Computed values

orthorhombic AuAg [Imma, No. 74], (001) surface, 10.1 Å thick film by DFT (PBEsol) (remark: doubtful) → work function 4.72 eV
Zr3O2, (10-11) film, about 12 Å thick, with Sn for the outermost Zr by HSE03 → calculated band gap 0.00 eV
Sr6NbO8 [Fm-3m], neutral O vacancy (5-fold site), 30-atom cell by AM05 → density of states within about 0.4 eV of the Fermi level 0.424 states/eV per atom
tetragonal HfZr2NbN4 [P4/mmm, No. 123] by PET-OMat-S (machine-learned potential) → volume 11.8 Å³ per atom